DFT-HSE06 gives K2Cu2SnTe4 [Ibam] a theoretical least direct gap of 1.08 eV and a theoretical band gap with spin-orbit coupling of 0.85 eV.
DFT-r2SCAN predicts that a neutral Ag vacancy in AgGaTe2 [I-42d] has a change of the net moment by a vacancy of 0.00 μB.
r2SCAN+rVV10 gives a neutral In vacancy in AgIn5Se8 [P-42m] (In-rich) a defect formation energy of 3.36 eV.
HSE06, with a whole hole predicts that AgS2 [Pa-3] (element: S, hole: whole) has a first inflection of the S K edge in HSE06 of 2467.1 eV, a first peak of the S K edge in HSE06 of 2469.7 eV, a cross-section at the first peak of the S K edge in HSE06 of 0.22 Mb and a tallest peak of the S K edge in HSE06 of 2469.7 eV.